Calculated properties

According to CHGNet 0.3.0 (machine-learned potential), Ca3In (Fm-3m) (+1.5% biaxial strain in the (111) plane, other dimensions held) (remark: without LO-TO splitting) has a maximum zone-center phonon frequency (no LO-TO splitting) of 158 cm⁻¹. According to PBE+D3(BJ), GaBNSb (P-6m2) has a V/N of 19.7 Å^3/atom.